First-principles data

Crystal  System  Functional  Remark  Result
zincblende boron nitride  Ni interstitial migration, path: the lowest for long-range travel, charge +2  DFT (r2SCAN)  a rival form or path lies close; not checked against measurements  diffusion barrier at -1.5% volume change under isotropic (hydrostatic) strain 1.381 eV; diffusion barrier at +1.5% volume change under isotropic (hydrostatic) strain 1.259 eV; minimum hopping barrier among orientations at ε_biaxial = -2% in the (001) plane 1.362 eV; minimum hopping barrier among orientations at ε_biaxial = +2% in the (001) plane 1.060 eV; migration energy at -1% strain under uniaxial stress along [110], most favorable orientation 1.189 eV; migration energy at +1% strain under uniaxial stress along [110], most favorable orientation 1.142 eV
theta-aluminum oxide  Fe interstitial migration, path: the lowest for long-range travel along one line, charge +1  DFT (r2SCAN)  the supercell may bias an open shell's anisotropy; not checked against measurements  diffusion barrier at -1.5% volume change under isotropic (hydrostatic) strain 0.252 eV; diffusion barrier at +1.5% volume change under isotropic (hydrostatic) strain 0.245 eV; diffusion barrier at -2% equibiaxial strain in the (001) plane 0.225 eV; diffusion barrier at +2% equibiaxial strain in the (001) plane 0.253 eV; E_m under [100] uniaxial stress at -1% strain 0.255 eV; E_m under [100] uniaxial stress at +1% strain 0.243 eV